Calculated properties

crystal, space group, lab value, method, remark, elastic constant C44 [GPa], Poisson's ratio (Hill average), longitudinal speed of sound in a polycrystal [km/s], transverse speed of sound in a polycrystal [km/s], elastic Debye temperature [K]
Fe (elemental iron), #225, "Fe (Im-3m): longitudinal speed of sound 5950 m/s, or 5.95 km/s (293 K), transverse speed of sound 3240 m/s, or 3.24 km/s (298 K, Armco iron); Fe (α, Im-3m): Poisson's ratio 0.28 (293 K); Fe (α, bcc, Im-3m): Debye temperature 467 K", DFT (PBE), doubtful, 245.9, 0.244, 7.591, 4.415, 670.0